Simulation summary

When an O atom (bonded to 3 In; 2.70 Å from the defect) at an O vacancy (charge +2; the missing O was bonded to 2 In and 1 Ga; nearest metals In at 2.5 Å, Ga at 3.0 Å, In at 3.0 Å, Zn at 3.1 Å and In at 3.3 Å) in underdense amorphous InGaZnO₄ of density 5.53 g/cm³ is calculated with DFT-r2SCAN (remark: such values missed their lab check; a learned potential made the glass), the NQCC C_Q for ¹⁷O is 6.12 MHz and the electric-field-gradient (EFG) asymmetry η is 0.18.